Simulation summary

When CsHg2Br4 (space group P1, #1) is calculated with HSE06, the calculated minimum direct band gap is 3.21 eV. Experiment gives HfO2 (phase not stated) a smallest direct gap of 5.9 eV and a band gap of 5.6 eV. When c-HfO2 is calculated with HSE06, the calculated minimum direct band gap is 5.41 eV and the calculated band gap in the presence of spin-orbit coupling is 5.42 eV. When MgPtF6 (space group Fm-3m, #225) is calculated with r2SCAN, the calculated minimum direct band gap is 2.57 eV. When Na2AgP (space group Cmcm) is calculated with HSE06, the calculated minimum direct band gap is 1.31 eV. We ran HSE06 on Y3AlO6 (space group Pnnm, #58) and found that its calculated minimum direct band gap is 3.64 eV and its calculated band gap in the presence of spin-orbit coupling is 3.64 eV. We ran r2SCAN+rVV10 on NaYS2 (space group R-3m) and found that its calculated minimum direct band gap is 3.48 eV. When CaZnSiO4·H2O (space group Cc, #9) is calculated with HSE06, the calculated minimum direct band gap is 5.61 eV. Measurements on AgGaS2 (I-42d) find a band gap of 2.73 eV, a band gap of 2.68 eV (chalcopyrite) and a density of 4.72 g/cm³ (chalcopyrite, X-ray). We ran HSE06 on tetragonal AgGaS2 and found that its calculated minimum direct band gap is 2.23 eV, its calculated band gap in the presence of spin-orbit coupling is 2.22 eV, its crystal density is 4.61 g/cm3 and its E_hull (compound itself excluded from the hull) is -91 meV/atom.